Relaxed structures from a DFT study of Ni on Ga's site at the P core of the 30° Shockley partial in GaP (F-43m)

They can include metastable forms and reference structures, such as a clean host or a free molecule. Learned potentials proposed many of the starting structures, and made any amorphous part.

The defect in the dipole's cell (Ga287NiP288, net moment 1 μB), relaxed in r2SCAN:
576
Lattice="20.6184 -18.908 0.9328 19.5518 18.908 -0.8187 0 0 15.4207" pbc="T T T"
P 12.015 9.043 -0.347
Ga 27.62 9.839 -0.272
P 16.528 5.892 -0.177
Ga 25.433 6.68 -0.19
P 18.738 9.032 -0.158
P 25.411 9.035 -0.198
Ga 14.258 9.821 -0.229
Ga 20.965 9.816 -0.15
P 14.285 12.191 -0.206
P 21.063 2.741 -0.063
Ga 16.581 3.532 -0.111
Ga 23.275 3.532 -0.084
P 23.219 5.889 -0.142
Ga 18.757 6.671 -0.143
P 20.972 12.176 -0.119
Ga 16.529 12.969 -0.132
Ga 23.194 12.963 -0.143
P 16.592 15.333 -0.052
P 23.221 15.321 -0.073
Ga 18.837 16.133 -0.024
P 18.958 -0.401 0.071
Ga 14.56 0.38 0.074
Ga 21.17 0.383 0.052
P 16.88 -3.541 0.212
Ga 25.821 -2.753 0.241
Ga 12.481 -2.729 0.31
P 12.383 -0.368 0.275
P 28.167 -6.675 0.391
P 30.426 -3.457 0.4
Ga 10.318 -6.036 0.459
Ga 30.407 -5.849 0.484
P 10.354 -3.727 0.47
P 8.074 -6.731 0.574
Ga 5.878 -2.785 0.691
Ga 32.695 -2.706 0.819
P 5.934 -0.414 0.827
Ga 3.784 0.421 0.93
P 39.633 -0.405 1.048
Ga 37.429 0.4 1.103
P 4.065 2.771 1.15
P 32.859 -0.354 1.209
Ga 6.34 3.533 1.214
P 6.389 5.9 1.314
Ga 33.163 3.615 1.439
P 10.947 2.613 1.548
P 33.201 5.959 1.475
Ga 8.646 6.654 1.492
P 9.351 -0.524 1.638
P 30.953 2.888 1.613
Ga 28.754 6.737 1.616
P 28.743 9.079 1.633
Ga 10.894 9.852 1.556
Ga 13.153 3.491 1.71
P 13.149 5.871 1.65
P 26.556 5.906 1.728
Ga 15.385 6.663 1.733
P 15.381 9.032 1.711
Ga 24.301 9.82 1.739
P 17.715 2.743 1.84
P 24.4 2.747 1.846
Ga 26.603 3.546 1.79
P 19.88 5.887 1.792
Ga 22.102 6.673 1.786
P 22.08 9.032 1.773
Ga 17.616 9.815 1.766
P 17.636 12.18 1.798
P 24.303 12.177 1.766
Ga 19.868 12.968 1.818
P 28.887 -0.393 1.903
Ga 19.935 3.527 1.853
P 19.921 15.331 1.896
Ga 22.152 16.13 1.881
P 15.638 -0.401 2.041
P 22.317 -0.405 1.982
Ga 17.843 0.387 1.998
Ga 24.523 0.389 1.952
P 18.01 -16.141 2.113
Ga 20.238 -15.344 2.083
P 20.231 -3.544 2.113
Ga 15.766 -2.755 2.142
Ga 22.452 -2.762 2.116
Ni 11.304 0.443 2.095
P 20.298 -12.984 2.161
Ga 15.867 -12.175 2.22
Ga 22.532 -12.2 2.172
P 15.868 -9.822 2.246
P 22.551 -9.837 2.202
Ga 24.788 -9.057 2.246
Ga 18.09 -9.04 2.204
P 18.066 -6.684 2.191
P 24.777 -6.693 2.222
Ga 20.288 -5.902 2.175
P 13.564 -3.554 2.236
P 26.971 -3.54 2.206
Ga 29.2 -2.718 2.248
Ga 30.939 0.63 2.237
Ga 13.611 -5.905 2.268
Ga 27.013 -5.904 2.292
Ga 9.217 -2.813 2.307
P 29.28 -9.868 2.39
Ga 11.418 -9.064 2.374
P 11.405 -6.719 2.403
P 31.534 -6.671 2.444
Ga 6.968 -5.94 2.514
Ga 33.785 -5.916 2.645
P 7.001 -3.589 2.563
Ga 7.293 0.373 2.614
P 33.84 -3.55 2.726
Ga 36.107 -2.779 2.818
P 2.736 -0.408 2.855
Ga 0.539 0.403 2.907
P 36.336 -0.418 3.016
Ga 34.148 0.37 3.105
P 7.503 2.703 3.126
P 34.25 2.758 3.317
Ga 9.801 3.403 3.421
P 9.779 5.813 3.443
Ga 32.097 6.731 3.423
P 29.859 6.022 3.541
P 12.014 9.036 3.508
Ga 29.881 3.702 3.552
Ga 12.009 6.651 3.551
Ga 14.255 9.819 3.627
Ga 27.631 9.839 3.579
P 14.325 2.721 3.683
P 27.726 2.759 3.705
Ga 16.558 3.513 3.741
P 16.518 5.879 3.676
P 23.226 5.891 3.712
Ga 18.749 6.666 3.711
Ga 25.441 6.686 3.661
P 18.737 9.029 3.695
P 25.416 9.041 3.656
Ga 20.965 9.818 3.703
P 14.279 12.191 3.652
P 20.981 12.181 3.734
Ga 16.522 12.967 3.728
Ga 23.208 12.973 3.708
Ga 27.797 0.378 3.845
P 21.07 2.743 3.79
Ga 23.281 3.532 3.768
P 16.578 15.33 3.813
P 23.265 15.337 3.777
Ga 18.819 16.129 3.836
P 19.001 -0.402 3.918
P 25.606 -0.407 3.915
Ga 14.413 0.361 3.929
Ga 21.205 0.386 3.902
P 21.335 -16.138 4.004
Ga 23.579 -15.344 4.016
Ga 19.109 -2.759 4.033
P 12.187 -0.463 3.994
Ga 16.908 -15.342 4.058
P 16.964 -12.98 4.13
P 23.644 -12.982 4.102
Ga 19.188 -12.192 4.097
P 19.2 -9.831 4.128
Ga 21.429 -9.049 4.126
P 21.411 -6.689 4.111
Ga 16.952 -5.902 4.121
Ga 23.642 -5.911 4.135
P 23.586 -3.551 4.066
P 16.899 -3.548 4.064
Ga 25.813 -2.759 4.099
Ga 25.89 -12.206 4.164
P 25.917 -9.836 4.186
Ga 14.76 -9.043 4.185
P 14.737 -6.694 4.179
P 28.172 -6.671 4.244
P 30.441 -3.448 4.243
Ga 12.454 -2.768 4.175
P 12.547 -9.839 4.268
Ga 28.162 -9.053 4.291
Ga 10.26 -5.887 4.317
Ga 30.412 -5.841 4.334
P 10.226 -3.507 4.327
P 8.063 -6.718 4.428
Ga 5.949 -2.782 4.532
P 6.204 -0.417 4.617
Ga 32.732 -2.739 4.658
Ga 3.957 0.394 4.742
Ga 31.009 0.626 4.728
P 39.585 -0.409 4.923
Ga 37.39 0.402 4.986
P 4.095 2.758 4.994
Ga 6.359 3.523 5.048
P 33.061 -0.412 5.051
P 6.398 5.893 5.157
Ga 33.189 3.62 5.266
P 33.211 5.963 5.329
Ga 8.652 6.644 5.333
P 30.994 2.871 5.426
Ga 10.894 9.851 5.408
P 10.942 2.645 5.482
P 13.146 5.864 5.51
Ga 28.752 6.741 5.492
P 28.742 9.081 5.498
Ga 13.182 3.489 5.581
Ga 26.602 3.548 5.618
P 19.88 5.886 5.644
P 26.554 5.907 5.584
Ga 15.385 6.659 5.587
Ga 22.101 6.669 5.637
P 15.38 9.027 5.564
P 22.075 9.027 5.627
Ga 17.617 9.812 5.619
Ga 24.295 9.811 5.593
P 17.639 12.176 5.649
P 24.29 12.165 5.626
P 29.073 -0.342 5.746
P 17.717 2.742 5.687
P 24.399 2.747 5.703
Ga 19.937 3.526 5.702
Ga 19.872 12.967 5.668
P 19.928 15.33 5.741
Ga 22.158 16.136 5.72
P 15.661 -0.409 5.829
Ga 17.861 0.386 5.816
Ga 24.513 0.389 5.832
Ga 20.231 -15.34 5.941
P 22.31 -0.405 5.856
P 18.001 -16.139 5.971
P 20.295 -12.98 6.017
Ga 22.528 -12.191 6.028
Ga 20.289 -5.902 6.034
P 20.231 -3.544 5.975
Ga 15.778 -2.762 5.982
Ga 22.452 -2.762 5.975
Ga 11.209 0.324 6.013
Ga 15.874 -12.172 6.073
P 15.871 -9.82 6.106
P 22.552 -9.829 6.057
Ga 18.092 -9.039 6.062
Ga 24.79 -9.05 6.102
P 18.066 -6.683 6.052
P 24.786 -6.683 6.077
Ga 13.621 -5.931 6.116
Ga 27.024 -5.891 6.144
P 13.584 -3.585 6.069
P 26.995 -3.522 6.055
Ga 29.23 -2.684 6.09
P 29.283 -9.876 6.239
Ga 11.418 -9.07 6.195
P 11.407 -6.727 6.193
P 31.531 -6.671 6.298
Ga 6.953 -5.967 6.379
Ga 9.166 -2.886 6.375
Ga 33.783 -5.919 6.508
P 6.954 -3.623 6.455
P 33.832 -3.551 6.599
P 2.771 -0.401 6.644
Ga 36.095 -2.77 6.684
Ga 0.568 0.403 6.717
Ga 7.094 0.399 6.677
P 36.282 -0.404 6.912
Ga 34.086 0.433 7.002
P 7.465 2.731 7.004
P 9.17 -0.597 7.063
P 34.244 2.793 7.179
Ga 9.767 3.445 7.324
P 9.768 5.835 7.306
Ga 32.093 6.739 7.273
Ga 29.89 3.601 7.373
P 29.878 5.955 7.391
Ga 12.009 6.655 7.408
P 12.015 9.038 7.362
Ga 27.619 9.834 7.436
P 14.367 2.734 7.547
P 16.529 5.892 7.532
Ga 25.433 6.677 7.515
P 25.409 9.032 7.511
Ga 14.259 9.815 7.481
P 14.287 12.185 7.505
Ga 27.897 0.432 7.641
P 21.063 2.741 7.644
P 27.713 2.779 7.554
Ga 16.588 3.533 7.596
Ga 23.276 3.532 7.621
P 23.218 5.889 7.567
Ga 18.758 6.671 7.565
P 18.737 9.031 7.551
Ga 20.964 9.815 7.559
P 20.969 12.175 7.591
Ga 16.53 12.965 7.579
Ga 23.191 12.961 7.565
P 23.215 15.319 7.636
P 16.595 15.33 7.66
Ga 18.839 16.131 7.688
P 21.345 -16.139 7.85
P 18.963 -0.4 7.778
P 25.686 -0.393 7.754
Ga 14.624 0.387 7.766
Ga 21.175 0.384 7.762
Ga 16.915 -15.336 7.919
Ga 23.588 -15.346 7.859
P 23.648 -12.984 7.948
P 16.887 -3.544 7.924
P 23.6 -3.542 7.919
Ga 19.1 -2.756 7.89
Ga 25.83 -2.751 7.946
P 12.471 -0.448 7.865
P 16.966 -12.975 7.988
Ga 19.191 -12.19 7.955
Ga 25.895 -12.215 8.012
P 19.205 -9.829 7.985
P 25.918 -9.842 8.038
Ga 14.752 -9.045 8.045
Ga 21.433 -9.045 7.983
P 14.727 -6.694 8.045
P 21.418 -6.685 7.967
Ga 16.943 -5.901 7.979
Ga 23.649 -5.904 7.989
Ga 12.499 -2.809 8.003
P 12.528 -9.818 8.124
Ga 28.163 -9.061 8.141
P 28.169 -6.677 8.097
P 30.424 -3.455 8.102
Ga 10.318 -6.054 8.165
Ga 30.408 -5.85 8.19
P 10.348 -3.744 8.173
P 8.071 -6.736 8.283
Ga 5.87 -2.79 8.397
Ga 32.695 -2.736 8.52
P 5.913 -0.413 8.529
Ga 3.766 0.421 8.634
P 39.646 -0.407 8.765
Ga 37.447 0.399 8.819
P 32.91 -0.375 8.903
P 4.063 2.771 8.86
Ga 6.338 3.536 8.923
P 6.387 5.901 9.024
Ga 33.195 3.627 9.139
P 33.206 5.967 9.183
Ga 8.644 6.651 9.2
P 9.218 -0.604 9.328
P 10.984 2.691 9.325
P 30.973 2.915 9.333
Ga 28.754 6.736 9.322
P 28.743 9.078 9.344
Ga 10.895 9.848 9.265
Ga 13.211 3.521 9.436
P 13.159 5.886 9.363
P 26.555 5.908 9.437
Ga 15.396 6.671 9.445
P 15.384 9.036 9.423
Ga 24.298 9.815 9.448
P 17.719 2.745 9.55
Ga 26.599 3.551 9.487
P 19.88 5.888 9.502
Ga 22.101 6.672 9.495
P 22.077 9.03 9.483
Ga 17.62 9.817 9.477
P 17.638 12.18 9.509
P 24.296 12.17 9.476
Ga 19.869 12.968 9.529
P 24.399 2.748 9.554
Ga 19.939 3.529 9.561
P 19.921 15.33 9.608
Ga 22.151 16.13 9.592
P 22.321 -0.403 9.692
P 28.921 -0.393 9.658
Ga 11.31 0.37 9.718
Ga 17.856 0.389 9.708
Ga 24.53 0.391 9.658
Ga 30.979 0.639 9.744
P 18.017 -16.14 9.823
Ga 20.243 -15.342 9.793
P 20.234 -3.542 9.825
Ga 22.456 -2.76 9.826
P 15.649 -0.4 9.752
P 20.3 -12.982 9.871
Ga 15.874 -12.172 9.931
Ga 22.534 -12.197 9.881
P 22.553 -9.834 9.912
Ga 18.092 -9.039 9.915
P 18.068 -6.683 9.904
P 24.781 -6.689 9.932
Ga 20.291 -5.9 9.887
P 26.98 -3.535 9.915
Ga 15.776 -2.757 9.852
P 15.871 -9.82 9.961
Ga 24.789 -9.054 9.954
Ga 13.613 -5.916 9.983
Ga 27.018 -5.903 9.999
P 13.573 -3.56 9.951
Ga 9.197 -2.888 10.025
Ga 29.219 -2.737 9.969
P 29.28 -9.872 10.097
Ga 11.419 -9.067 10.083
P 11.405 -6.721 10.115
P 31.533 -6.675 10.152
Ga 6.959 -5.957 10.224
P 6.977 -3.607 10.274
Ga 7.22 0.387 10.339
Ga 33.787 -5.925 10.356
P 33.841 -3.557 10.434
Ga 36.108 -2.783 10.528
P 2.736 -0.409 10.569
Ga 0.541 0.403 10.623
P 36.333 -0.419 10.729
Ga 34.157 0.396 10.804
P 7.502 2.709 10.839
P 34.261 2.771 11.027
Ga 32.1 6.733 11.133
Ga 9.788 3.437 11.186
P 9.773 5.832 11.16
P 12.015 9.039 11.219
Ga 29.857 3.705 11.26
P 29.86 6.023 11.251
Ga 12.012 6.655 11.267
Ga 14.257 9.821 11.339
Ga 27.631 9.841 11.289
P 14.345 2.739 11.409
P 27.709 2.772 11.417
P 16.524 5.887 11.39
P 23.225 5.892 11.421
Ga 18.755 6.67 11.423
Ga 25.438 6.688 11.37
P 18.739 9.032 11.407
P 25.415 9.043 11.366
Ga 20.967 9.818 11.415
P 14.279 12.193 11.365
P 20.982 12.181 11.445
Ga 16.523 12.967 11.439
Ga 23.207 12.971 11.421
P 21.069 2.744 11.499
Ga 16.579 3.525 11.458
Ga 23.278 3.534 11.476
P 16.578 15.331 11.525
P 23.262 15.335 11.489
Ga 18.82 16.129 11.548
P 18.994 -0.401 11.633
P 25.607 -0.407 11.624
Ga 21.2 0.387 11.61
Ga 27.786 0.404 11.566
P 21.335 -16.138 11.715
Ga 23.577 -15.343 11.727
Ga 19.11 -2.758 11.744
Ga 14.467 0.387 11.65
Ga 16.925 -15.338 11.769
P 16.967 -12.978 11.842
P 23.643 -12.981 11.812
Ga 19.192 -12.191 11.808
P 19.202 -9.83 11.839
Ga 21.431 -9.048 11.837
P 21.413 -6.688 11.822
Ga 16.952 -5.901 11.833
Ga 23.644 -5.91 11.846
P 16.899 -3.546 11.778
P 23.589 -3.549 11.776
Ga 25.818 -2.761 11.81
P 12.227 -0.409 11.771
Ga 25.887 -12.205 11.875
P 25.915 -9.835 11.895
Ga 14.759 -9.039 11.9
P 14.735 -6.686 11.9
Ga 12.442 -2.76 11.866
P 12.546 -9.837 11.98
Ga 28.159 -9.053 11.997
P 28.169 -6.672 11.953
Ga 10.262 -5.89 12.032
Ga 30.412 -5.859 12.047
P 10.223 -3.504 12.047
P 30.436 -3.466 11.962
P 8.063 -6.716 12.139
Ga 5.944 -2.787 12.25
P 6.192 -0.421 12.344
Ga 32.719 -2.76 12.36
Ga 3.95 0.395 12.459
P 39.581 -0.409 12.637
Ga 30.966 0.637 12.639
P 33.02 -0.411 12.717
Ga 37.384 0.402 12.702
P 4.091 2.759 12.705
Ga 6.351 3.527 12.767
P 6.395 5.898 12.866
Ga 33.2 3.623 12.978
P 33.207 5.964 13.041
Ga 8.644 6.665 13.047
P 30.984 2.9 13.137
Ga 10.895 9.852 13.121
P 10.936 2.673 13.207
P 13.147 5.873 13.224
Ga 28.748 6.746 13.204
P 28.742 9.086 13.207
Ga 13.183 3.499 13.306
Ga 26.588 3.558 13.338
P 26.55 5.914 13.294
Ga 15.387 6.663 13.302
Ga 22.102 6.671 13.349
P 15.382 9.031 13.277
P 22.077 9.028 13.339
Ga 17.619 9.813 13.331
Ga 24.297 9.812 13.304
P 24.292 12.166 13.337
P 17.721 2.745 13.404
P 24.39 2.748 13.412
Ga 19.941 3.528 13.416
P 19.881 5.887 13.357
P 17.64 12.178 13.361
Ga 19.873 12.968 13.38
Ga 22.16 16.136 13.434
P 29.021 -0.363 13.47
Ga 17.854 0.389 13.536
Ga 24.495 0.39 13.538
P 19.929 15.331 13.453
P 15.647 -0.403 13.562
P 22.298 -0.407 13.561
P 18.002 -16.14 13.686
Ga 20.233 -15.341 13.654
P 20.295 -12.98 13.729
Ga 22.529 -12.192 13.74
Ga 20.288 -5.903 13.745
P 20.229 -3.545 13.685
Ga 15.769 -2.757 13.692
Ga 22.449 -2.763 13.685
Ga 15.874 -12.172 13.785
P 15.87 -9.82 13.818
P 22.552 -9.83 13.768
Ga 24.79 -9.051 13.813
Ga 18.092 -9.04 13.773
P 18.065 -6.684 13.763
P 24.784 -6.685 13.788
Ga 13.611 -5.899 13.829
P 13.563 -3.541 13.785
P 26.991 -3.525 13.77
Ga 29.231 -2.714 13.817
Ga 11.19 0.368 13.801
P 29.279 -9.862 13.948
Ga 11.419 -9.065 13.908
P 11.406 -6.72 13.909
Ga 27.023 -5.896 13.857
P 31.531 -6.672 14.012
Ga 6.955 -5.963 14.092
Ga 9.167 -2.864 14.103
Ga 33.781 -5.912 14.219
P 6.959 -3.62 14.168
P 33.823 -3.54 14.311
Ga 36.088 -2.769 14.393
P 2.774 -0.401 14.362
Ga 0.57 0.403 14.431
Ga 7.103 0.409 14.396
P 36.244 -0.399 14.611
Ga 34.036 0.437 14.737
P 7.465 2.743 14.71
P 9.169 -0.581 14.783
P 34.232 2.794 14.896
P 9.76 5.861 15.008
Ga 32.089 6.737 14.99
Ga 9.765 3.479 15.059
Ga 29.873 3.607 15.115
P 29.872 5.959 15.097
Ga 12.005 6.661 15.123
P 14.364 2.735 15.26
P 27.698 2.778 15.262
Ga 27.851 0.429 15.374
P 25.652 -0.397 15.454
P 21.344 -16.14 15.562
Ga 16.908 -15.339 15.631
Ga 23.587 -15.347 15.572
P 23.594 -3.546 15.629
Ga 19.094 -2.757 15.599
P 16.962 -12.978 15.699
P 23.647 -12.985 15.66
Ga 19.188 -12.192 15.666
Ga 25.895 -12.215 15.725
P 19.203 -9.832 15.695
P 25.917 -9.843 15.75
Ga 21.432 -9.048 15.694
P 14.721 -6.685 15.75
P 21.415 -6.688 15.677
Ga 16.94 -5.898 15.688
Ga 23.646 -5.907 15.701
P 12.526 -9.818 15.834
Ga 14.748 -9.039 15.753
Ga 28.161 -9.058 15.855
